Formula	Space group	Case	Theory	Remark	Result
PPbF$_7$	P-1	-	HISS	doubtful	hole conductivity effective mass (directional harmonic mean) 3.847 mₑ
Sr$_3$SiSe	Imma	-	DFT (PBEsol)	doubtful: the gap is so narrow that the bands may be inverted	hole conductivity effective mass (directional harmonic mean) 0.889 mₑ
BaCsTeF	P4/nmm	-	DFT (r2SCAN)	doubtful	hole conductivity effective mass (directional harmonic mean) 1.278 mₑ
Au2CdSiS3Se	Cm	-	DFT (r2SCAN)	-	hole conductivity effective mass (directional harmonic mean) 0.433 mₑ; median energy of optical excitations 5.057 eV
Cs2H2SSe	P-1	P-1 order with 100% unlike pairs	DFT (r2SCAN)	doubtful	hole conductivity effective mass (directional harmonic mean) 1.175 mₑ
K$_3$CsS$_2$	P-4m2	-	vdW-DF-C09	-	hole conductivity effective mass (directional harmonic mean) 1.984 mₑ; G$_H$ 6.97 GPa; Hill Young's modulus E$_H$ 18.83 GPa; C$_{11}$ 31.12 GPa; C$_{12}$ 19.14 GPa
C$_{32}$H$_{30}$O$_8$S$_2$	P-1	at 1 GPa	rVV10	doubtful	hole conductivity effective mass (directional harmonic mean) 5.340 mₑ
Sr2AlNbO6	Fm-3m	+2.4% uniaxial strain along [111]	hybrid DFT (HSE06)	doubtful: the result may have an error that comes from the set-up or the analysis	hole conductivity effective mass (directional harmonic mean) 1.150 mₑ
W$_2$PbSrO$_8$	I-4	on the lattice of BaSrW2O8	TPSS	-	hole conductivity effective mass (directional harmonic mean) 3.501 mₑ
SbGaS$_3$	R3m	-	r2SCAN+rVV10	-	hole conductivity effective mass (directional harmonic mean) 0.667 mₑ
Pb3CdSeTe3	Cm	+3% biaxial strain in the (001) plane	DFT (r2SCAN)	doubtful	hole conductivity effective mass (directional harmonic mean) 0.280 mₑ
NbGaBa$_2$O$_6$	Fm-3m	-	mTASK	doubtful	hole conductivity effective mass (directional harmonic mean) 1.371 mₑ